Within derived from HSE06, and from a hydrogen-like model (on r2SCAN+rVV10's band mass), and from the study of a defect (r2SCAN+rVV10, against HSE06's band edges), a substitutional Zr impurity at the Al site in AlInN<sub>2</sub> (P1) is found to have a formation energy of ionised Zr at the conduction-band bottom of 0.47 eV.